Computed values

Within PBEsol, AsCHfZr (P3m1, no. 156) is found to have a N(E) within ~0.2 eV of E$_{F}$ of 0.655 states/eV per atom, a Fermi-surface average of v$_{F}$ of 3.042 10⁵ m/s, a Hill-averaged shear modulus G$_{H}$ of 48.32 GPa, a Young's modulus E in the Hill approximation of 132.3 GPa, an elastic modulus C$_{11}$ of 251.0 GPa and an elastic modulus C$_{12}$ of 110.6 GPa.

Within r2SCAN, C$_{4}$NbTa$_{3}$ (I4/mmm, no. 139) is found to have a N(E) within ~0.2 eV of E$_{F}$ of 0.318 states/eV per atom, a Hill-averaged shear modulus G$_{H}$ of 231.7 GPa, a Young's modulus E in the Hill approximation of 564.3 GPa, an elastic modulus C$_{11}$ of 748.7 GPa, an elastic modulus C$_{12}$ of 121.3 GPa and an elastic modulus C$_{13}$ of 129.9 GPa.